| formula | space group | theory | lowest optical phonon at the zone centre (negative if imaginary) [cm⁻¹] |
|---|---|---|---|
| BeCd$_{4}$SSe$_{4}$ | #44 | DFT (PBEsol) | 31.99 |
| Mg$_{2}$Cd$_{2}$S$_{3}$Te | #65 | PET-OMat-S (machine-learned potential) | -42.29 |